compound; case; method; remark; segregation energy from its most stable site in bulk Mo (negative if bound) (most stable site) [eV]
Ti at the Σ13 (431)[-111] symmetric tilt grain boundary in bcc Mo; 0.99 solute atoms per nm²; DFT-PBEsol; "the same calculation in r2SCAN missed its lab check; the solute's site lies off the boundary plane"; -0.01